Ti(N(CH3)2)2Cp adsorbed on Si-terminated TiSi(210) (axes b < c < a)
functional: RPBE//rev-vdW-DF2
remark: the same calculation in rev-vdW-DF2 missed its lab check
formation energy (against Ti(s), CH4(g), NH3(g) and H2(g)): 9.69 eV

O interstitial in amorphous InGaZnO4, site with a peroxide configuration at q = 0, one O bonded to two In (2.16, 2.40 Å), the other to Ga (1.86 Å) and In (2.24 Å), EF at the CBM, referenced to ½O2
functional: r²SCAN
remark: a learned potential made the glass; not checked against measurements, and a related check on crystals missed; one site in one model; the holes would rather be in the valence band
formation energy (charge 0): 0.85 eV

C2H5 on Ru(10-15)
functional: rev-vdW-DF2
remark: this method missed its lab check
formation energy (against CH4(g) and H2(g)): 0.47 eV

HfN in Fm-3m, neutral N vacancy, rich limits set by the pure elements or spontaneous vacancies, ignoring other compounds
functional: PBEsol on r²SCAN geometries
remark: not checked against measurements
formation energy (Hf-rich): 0.00 eV
formation energy (N-rich): 1.90 eV

PF2 on Ni/Si-terminated NiSi(111)
functional: RPBE//rev-vdW-DF2
remark: the same calculation in rev-vdW-DF2 missed its lab check
formation energy (against HF(g), PH3(g) and H2(g)): -0.88 eV

interstitial F in amorphous In-Ga-Zn-O with an In:Ga:Zn atomic ratio of 3:1:1, fluoride site at q = -1, bond lengths F–Ga 2.13 Å and F–In 2.13 Å, EF at the CBM, referenced to ½F2
functional: r²SCAN
remark: a learned potential made the glass; not checked against measurements; one site in one model
formation energy (charge -1): -2.46 eV

RhCl(CO) on the (111) surface of rhodium precovered with 4.0 iodine atoms per nm², slab area 1.01 × 10⁻¹⁴ cm² per cell
functional: RPBE//rev-vdW-DF2
remark: the same calculation in rev-vdW-DF2 missed its lab check on clean surfaces
formation energy (against Rh(s), CH4(g), H2O(g), HCl(g) and H2(g)): 1.83 eV
change in adsorption energy from the clean surface (positive if weaker): 0.70 eV

CH2CHC adsorbed on δ-Ni2Si(100) (b < a < c setting) with Ni termination
functional: RPBE//rev-vdW-DF2
remark: the same calculation in rev-vdW-DF2 missed its lab check
formation energy (against CH4(g) and H2(g)): 4.32 eV

fluorine incorporated in place of oxygen in an amorphous In-Zn-O network (In-to-Zn ratio of 1 to 3), replacing O that was bonded to In at 2.08, 2.11 and 2.35 Å and Zn at 2.15 Å, Fermi energy at the conduction band edge, with respect to ½F2 and ½O2
functional: r²SCAN
remark: a learned potential made the glass; not checked against measurements; one site in one model; in a larger cell the conduction band may take its electrons
formation energy (charge -1): 2.26 eV

V_As near the interface of Al2O3 with cation-terminated In0.5Ga0.5As(001), 1.9 Å into the In0.5Ga0.5As from interface 2, the lower cation-terminated (001) face of In0.5Ga0.5As against Al2O3, at a site bonded to 2 Ga + 2 In, Fermi level at the VBM of In0.5Ga0.5As, against grey As
functional: r²SCAN
remark: one site in one model; includes a wider rearrangement of the stack; not checked against measurements
formation energy (charge +1): 1.75 eV
formation energy (charge 0): 2.29 eV
formation energy (charge -1): 2.72 eV
formation energy (charge -2): 4.06 eV

N vacancy near the interface of a Si3N4 layer on the polar faces of GaN, Ga-face (0001) GaN/a-Si3N4 interface 1, site 5.5 Å into the Si3N4, bonded to 3 Si, EF = E_VBM of GaN, μ from N2 molecules
functional: r²SCAN
remark: one site in one model; the defect moves or rebonds away from this site; not checked against measurements
formation energy (charge 0): 2.79 eV

near-interface V_O in a HfO2/SiO2/Si(110) heterostructure, 2.2 Å into the amorphous SiO2 from interface 2, the first interface of SiO2 with HfO2, at a site bonded to 1 Hf + 1 Si, Fermi level at the VBM of Si, against O2 molecules
functional: HISS
remark: one site in one model; not checked against measurements
formation energy (charge +2): 7.83 eV
formation energy (charge +1): 6.87 eV
formation energy (charge 0): 6.43 eV